First-principles data

LAK on r2SCAN geometries run on a-In-Ga-O (cation ratio In:Ga = 1:5), O atom (bonded to 3 Ga; 3.81 Å from the defect) at an O vacancy holding one H (charge -1; as H on metal; the missing O was bonded to 1 In and 2 Ga; nearest metals Ga at 1.4 Å, Ga at 1.6 Å, In at 2.4 Å, Ga at 2.9 Å and Ga at 3.4 Å) (remark: such values missed their lab check; a learned potential made the glass; metals trap two of the electrons, and in HSE06 such forms are almost never as stable as charge +1) finished: quadrupole coupling C_Q of ¹⁷O = 4.48 MHz
rev-vdW-DF2//r2SCAN+rVV10 run on SiO2(101) (α-cristobalite, 4.9 single silanols/nm²), reaction O-Pd(acac)* + N2H4 → O-Pd(NHNH2)* + Hacac (co-reactant's ligand exchange; following O-H* + Pd(acac)2 → O-Pd(acac)* + Hacac; the grafted Pd is bonded to one O and one OH of the surface), 1.63 nm² surface cell (remark: not checked against measurements; includes a rearrangement of the surface) finished: adsorption energy before reaction (negative if bound) = -1.78 eV